Simulation summary

With DFT-LDA, we obtain for Lu-doped wurtzite GaN with Lu on 8.33% of cation sites ((0001) film at -1% biaxial strain, one quasi-random Ga44Lu4N48 cell, single domain) (remark: not checked against measurements) an elastic constant C11 of 346 GPa, an elastic constant C12 of 152 GPa, an elastic constant C13 of 118 GPa, an elastic constant C33 of 367 GPa and an elastic constant C44 of 84 GPa.